pristine (10-10) facet of β-phase Si3N4, C atom (in C6H6N; bonded to H and 2 C, and to Si of the surface) of reacted aniline (split into C6H6N (on Si) and H (on N)), at a coverage of 0.76/nm² / PBEsol ΔSCF on r²SCAN+rVV10 geometries (remark: its lab check passed, but had no case like this; other products may be lower; less sure, as electrons probably drifted into a level that the hole pulls down) / binding energy Eb of the carbon 1s level with respect to the vacuum level of the surface without adsorbates (calibrated to one measured line) 291.47 eV
Si vacancy near the interface of SiO2 on the (11-20) face of 4H-SiC, interface 1, 2.3 Å deep in SiC (4H polytype), site with C coordination number 4 / TASK (remark: one site in one model; shallow levels aren't counted; the defect moves or rebonds away from this site; its rebonding leaves an atom further out short of a bond; a broken-symmetry spin state) / most stable defect charge state at the valence-band edge of 4H-SiC 2 e / q at EF = E_CBM (4H-SiC) -3 e
Cu (fcc) sigma-3 (112)[1-10] symmetric tilt grain boundary containing Mo, 1 solute atom per 0.63 nm² / r2SCAN meta-GGA (remark: this method missed its lab check) / segregation energy at the preferred site with respect to the substitutional position in bulk Cu (negative = exothermic) -0.22 eV
an extra Br atom in amorphous Ta2N, in one cell, at the highest saddle of the easiest endless path, with nearby atoms Ta 2.53, Ta 2.59, Ta 2.61, Ta 2.64, Ta 2.72, Ta 2.78, Ta 2.84 Å away, without zero-point energy / PBEsol on rescaled r²SCAN geometries (remark: not checked against measurements; a cell of the glass isn't fully settled; the settled glass's own saddles weren't calculated, which makes the barrier unsure; for H in metallic glasses such barriers are mostly above the measured ones; a learned potential made the glass) / activation energy Qp for permeation from gaseous Br2 on a per-atom basis 3.10 eV
the product complex of the gas-phase protolysis Pt(CH2CHCH2)2 + HBr → Pt(CH2CHCH2)Br + CH3CHCH2, singlet / ωB97X-D3(BJ) / entropy minus the summed entropies of the isolated reactants, all at 1 bar and 298 K -126.1 J/(mol K) / sum of Hirshfeld atomic charges Σq over the fragment from reactant 1 0.30 e
ordered Mg0.25Zn0.75Se (space group P-43m, cubic), Si_{Mg} defect, ordered alloy / DD-RSH-CAM / highest stable defect charge state 2 e / lowest stable charge state q 0.00 e
hydroxylated hexagonal La2O3(0001) surface at a coverage of 10.0 OH nm⁻², surface O atom (bonded to 3 La, and to Al of the adsorbate; 0.3 Å below the adsorbate-free surface's top heavy atom) beside the adsorbed product of the step O-AlMeCl* + H2O → O-AlCl(OH)* + CH4 (earlier: AlMe2Cl monomer binds at O-H and loses Me as CH4), at a coverage of 0.83/nm² / PBEsol ΔSCF on r²SCAN+rVV10 geometries (remark: its lab check passed, but had no case like this; one of several forms of this termination; the surface is metastable, as it has a lower form; the product may have lower forms; a little less sure, as it converged slowly) / binding energy Eb of the oxygen 1s level with respect to the vacuum level of the surface without adsorbates (calibrated to one measured line) 532.98 eV
diffusion of P along the Rh(111)–TaN(0001) coincidence boundary, with N-terminated WC-type TaN, 16:13 supercell match, relative rotation 13.9°, with the strain (1.5% and 1.5%) applied to TaN / r2SCAN meta-GGA (remark: this method missed its lab check; an idealized interface) / E_seg relative to the most stable bulk Rh site (negative = bound) -0.93 eV
ordered Hf0.5Zr0.5O2 (space group Pc, monoclinic), F_{O}–Y_{Zr} complex, polar orthorhombic phase, Hf and Zr in alternate (001) planes, charge +1, spin 1/2, on the O site with 1 Hf and 2 Zr at a mean 2.11 Å, about C1 symmetry, nucleus: O with 2 Hf at 2.12 to 2.17 Å, 1 Y at 2.37 Å and 1 O at 2.39 Å, with the most spin / HSE06 hybrid DFT (remark: a lower, rearranged state exists) / isotropic ¹⁷O HFCC -50.7 MHz / anisotropic ¹⁷O hyperfine coupling constant b (A∥ = a + 2b) -104 MHz / ¹⁷O nuclear quadrupole coupling e²Qq/h -11.4 MHz / quadrupole asymmetry parameter 0.13 / net spin within the atom's Voronoi cell 0.673 electrons / PAW-sphere s spin population of the atom 0.011 electrons
silicon-rich amorphous SiN:H containing 13 at.% hydrogen (modeled as Si52N56H16), reaction Si-H + HBr → Si-Br + H2 of one molecule with one Si-H bond, at one 1.48 Å bond picked for a low transition state, with the attacked Si bonded to 1 H and 3 N, and the leaving H to 1 Si, at the transition state / r²SCAN+rVV10 (remark: the glass is a bond-switching model) / net Bader charge of the silicon atom under attack 2.99 e / Bader charge on the leaving H atom -0.16 e / Bader effective charge of the Br atom originating from the molecule -0.62 e / Bader charge on the transferred H atom 0.04 e
SiO2 on GaN(1-100), Ga atom (bonded to 1 O at 1.87 Å and 3 N at 1.92 to 2.07 Å; 2.8 Å from the defect's centre; 1.6 Å into the GaN from the interface) at an N vacancy with added 2 H (charge 0; spin moment 1 μB; 0.3 Å into the amorphous SiO2 from the interface) in a stack / PBEsol ΔSCF on HSE06 geometries (remark: atoms' shifts narrowly missed their lab check; one small model of the interface; the mean of any spin-split line; atoms move off their sites; a lower structure may be missing) / Ga 2p CLS vs. the mean BE in the defect-free GaN interior 0.53 eV
beta-Ga₂O₃ (C2/m) containing 3.2×10²¹ lead atoms per cubic centimeter in place of 8.33% of its gallium atoms, neutral dopants periodically arranged on Cs sites with 6-fold oxygen coordination, undoped lattice constants from r2SCAN, SOC omitted / TASK on r²SCAN geometries (remark: not checked against measurements; its carriers are neither clearly free nor bound) / shift of the valence band maximum on doping, referenced to the host atomic cores -0.032 eV / unfolded weight at the valence band edge Ev 80 % / fraction of the valence band edge state on lead 0.5 % / VBM spin splitting (minority − majority) 0.082 eV
single interstitial Co atom in a-Zn2SiO4, charge state -1, EF at midgap, averaged over the lowest-energy site of each cell / DD-PBE0 on r²SCAN geometries (remark: not checked against measurements; a learned potential made the glass) / E_sol (ref. free Co atom) 0.12 eV
initially bare Al(110), then modified (added Br: 17.8 per nm²), recoil ejection of Br from the surface, kick along the outward normal to the Br atom, which has 1 Br-Al bond to the surface and is outermost, 0.90 nm² cell at 0 K, one trajectory after a recoil of 5.424 eV, the departing fragment being the kicked atoms with any ligands that hung on them, less any that have broken away / r²SCAN molecular dynamics / rise of the departing fragment at a time of 168.86 fs 3.57 angstrom / rise of the departing fragment at a time of 200.03 fs 4.00 angstrom / rise of the departing fragment at a time of 261.52 fs 4.54 angstrom / rise of the departing fragment at a time of 292.68 fs 5.03 angstrom
amorphous indium gallium zinc oxide with an atomic ratio of In:Ga:Zn = 3:1:2, O atom (neighbours Ga at 1.83 Å (which has 4 O), Zn at 1.97 Å (4 O), In at 2.05 Å (5 O), Zn at 2.42 Å (6 O)), quenched structure 6, no defects, broadening of 1 eV, energy axis shifted so the ZnO peak matches experiment / r²SCAN with half a core hole (remark: such values missed their lab check; a learned potential made the glass) / onset energy of the oxygen K-edge NEXAFS spectrum at the 0.25 Mb level 532.01 eV / O K-edge absorption centroid position in the 528–548 eV window 539.01 eV / position of the 1st of 2 absorption peaks at the O K edge 535.5 eV / photon energy of O K-edge absorption peak 2 of 2 540.8 eV
the gas-phase ion-pair formation e⁻ + WF2Cl4 → WFCl4⁺ + F⁻ + e⁻ / CCSD(T)//ωB97X-D3(BJ) (remark: not checked against measurements; some of this molecule's thresholds have a large triples correction) / thermodynamic threshold energy at 0 K 9.21 eV
Si2Cl6* dissociation to 2 SiCl3* on the Si-terminated (112) surface of tetragonal MoSi2 with 6.5 Cl adatoms per nm², A = 1.24 nm² / r²SCAN+rVV10//rev-vdW-DF2 (remark: the same calculation in rev-vdW-DF2 missed its lab check on clean surfaces' barriers; the surface itself rearranges; the layer rearranges into a higher form than its reference, and a lower one may exist; may include a further rebuilding of the surface; a lower path, on which other bonds change too, may exist; the clean surface's value is doubtful) / change in transition-state energy from the clean surface, with both energies relative to the gas 3.20 eV
hexagonal gallium nitride, As_{N}–Fe_{Ga} complex, charge +1, spin 2, about C3v symmetry, nucleus: Ga with 3 N at 1.92 to 1.93 Å and 1 As at 2.32 Å, 3.83 Å from the atom with the most spin, mean of 3 alike / PBEsol on HSE06 geometries (remark: may be spin-contaminated; the isotropic part lacks core polarization) / isotropic hyperfine parameter a(⁶⁹Ga) 5.90 MHz / axial hyperfine coupling constant b of ⁶⁹Ga (with A∥ = a + 2b) 2.03 MHz
rutile TiO2 (space group P42/mnm), Mo on Ti's site, charge +1, spin 1/2, about Cs symmetry, nucleus: Mo with 6 O at 1.79 to 2.09 Å, part of the defect and with the most spin / PBEsol on HSE06 geometries (remark: its structure isn't quite that of the measured centre) / net spin within the atom's Voronoi cell 0.613 electrons
niobium disilicide (space group P6222, hexagonal), free-standing (0001) nanofilm (thickness 1.76 nm), thickness of 8 atomic planes / r2SCAN meta-GGA (remark: this method missed its lab check on elements' work functions) / electron work function 4.00 eV
rutile germanium dioxide, Cr_{Ge} defect, net spin moment: 1 μB for charge +1, 2 μB for charge 0 / HISS (remark: a lower electronic state was found; such values missed their lab check) / vertical transition energy for radiative electron capture, initial charge state +1 3.96 eV / vertical absorption energy for exciting a valence band electron to the defect at charge +1 1.07 eV
bare MgO(100), etch step SF4(g) → F (on 1 Mg) + SF3 (on 2 Mg and 1 O), with the surface's Mg-O parted (SF4 breaking its S-F bond), 1.41 nm² cell / r²SCAN+rVV10 (remark: the saddle covers only a later part of the step) / computed transition-state bandgap of the thin slab with surface states 3.45 eV
antipolar orthorhombic (Pbca) Hf0.5Zr0.5O2 with Se on 3.12% of the anion sites, zero pressure, one Hf16Zr16O62Se2 SQS / DFT (PBEsol) (remark: not checked against measurements) / energy relative to the polar o-phase (Pca2_1) -17.3 meV per formula unit
4H-silicon carbide (space group P63mc, hexagonal), Re_{Si} defect, 4H polytype, charge +1, spin 1, on the quasi-cubic site of Si, about C3v symmetry, nucleus: Si with 4 C at 1.87 to 1.91 Å, 3.09 Å from the atom with the most spin, mean of 3 alike / HSE06 hybrid DFT (remark: the isotropic part lacks core polarization) / Si-29 contact hyperfine constant -27.7 MHz / ²⁹Si dipolar hyperfine coupling T (A∥ = a_iso + 2T) -2.28 MHz